crystal, case, theory, remark, participation of the named motion in the band [%]
α-cristobalite SiO2(101) slab bearing 4.9 single silanols (≡Si-OH) per square nanometer of surface, "band of the bend of OH bonded to Si (3 modes per cell) at the reacting site after the step O-H* + Mo(NMe2)4 → O-Mo(NMe2)3* + HNMe2, A_cell = 1.6 nm²", r2SCAN+rVV10, the product may have lower forms, 46